orthorhombic Sn2LaKO6 in Pmm2, No. 25 was studied in GGA-PBE, where its energy of formation equals -2.11 eV/atom.

orthorhombic YK2Te2F in Cmmm, No. 65 was studied in MS2 (remark: doubtful: it includes the strain energy of another functional's geometry), where its energy of formation equals -1.72 eV/atom.

Within MACE-MPA-0 (machine-learned potential), orthorhombic Hf2PbBaO6 in Amm2, No. 38 is found to have an energy of formation of -3.13 eV/atom.

hexagonal Pt2SrPbO6 in P-6m2, No. 187 was studied in BLYP (remark: doubtful: it includes the strain energy of another functional's geometry), where its energy of formation equals -1.17 eV/atom.

In3Ga3N4Sb2 in Cm was studied in GGA-PBEsol, where its energy of formation equals 0.00 eV/atom.

Within LAK, orthorhombic AlNiCoTi in Pmmm, No. 47 (remark: doubtful: it includes the strain energy of another functional's geometry) is found to have an energy of formation of -0.36 eV/atom.

monoclinic Nb2VCN2 in C2, No. 5 was studied in PET-MAD-S 1.6 (machine-learned potential), where its energy of formation equals -1.03 eV/atom.

double perovskite TaBa2ScO6 in Fm-3m, No. 225 (P4/mmm order with 100% unlike pairs) was studied in r²SCAN, where its energy of formation equals -3.54 eV/atom.

Within GGA-PBEsol, hexagonal ZnMnTe2 in P-6m2, No. 187 is found to have an energy of formation of 0.01 eV/atom.

Within DFT-LDA, cubic SnIr2Li in Fm-3m, No. 225 is found to have an energy of formation of -0.22 eV/atom.

Within PBE+D3(BJ), monoclinic P2TeO8 in C2/m, No. 12 is found to have an energy of formation of -1.53 eV/atom.

Within GGA-PBEsol, MgZn4O5 in I-4m2 is found to have an energy of formation of -1.73 eV/atom.

Ba2TiMnO6 in P4/mmm was studied in GGA-PBEsol (remark: not the ground state), where its energy of formation equals -2.73 eV/atom.

Within GGA-PBEsol, orthorhombic InAgSTe in I2_12_12_1, No. 24 is found to have an energy of formation of -0.30 eV/atom.

Within DFT-LDA, orthorhombic Ti2LaNaO6 in Pmm2, No. 25 is found to have an energy of formation of -3.46 eV/atom.

As measured, GeS (Pnma) has a formation enthalpy of -69 kJ/mol, or -0.358 eV/atom (orthorhombic). Within GGA-PBEsol, orthorhombic GeS in Pnma (remark: doubtful: it includes the strain energy of another functional's geometry) is found to have an energy of formation of -0.32 eV/atom.

Within r²SCAN, hexagonal PdCo3 in P-6m2, No. 187 (remark: doubtful: it includes the strain energy of another functional's geometry) is found to have an energy of formation of 0.07 eV/atom.

Within GGA-PBE, tetragonal TaScCa2O6 in P4/mmm, No. 123 is found to have an energy of formation of -3.04 eV/atom.

tetragonal VCdLiO4 in P4_322, No. 95 was studied in PBE+U, where its energy of formation equals -2.11 eV/atom.

Experimentally, NbNaO3 (Pbcm) has a formation enthalpy of -1315.9 kJ/mol (298 K). T2-phase NbNaO3 was studied in GGA-PBEsol, where its energy of formation equals -2.57 eV/atom.

Within r2SCAN+rVV10, orthorhombic Nb3Ag2S6Te in Amm2, No. 38 is found to have an energy of formation of -1.00 eV/atom.

In experiments on MoO3 (Pnma), the formation enthalpy is -180.3 kcal/mol (orthorhombic MoO3 type, 298 K). Within r²SCAN, molybdite (MoO3) (remark: doubtful: it includes the strain energy of another functional's geometry) is found to have an energy of formation of -2.03 eV/atom.

CaHgGeSb2 in P-6m2 was studied in GGA-PBEsol, where its energy of formation equals -0.18 eV/atom.

orthorhombic CuAgAs2S2 in Pmn2_1, No. 31 was studied in GGA-PBE, where its energy of formation equals -0.12 eV/atom.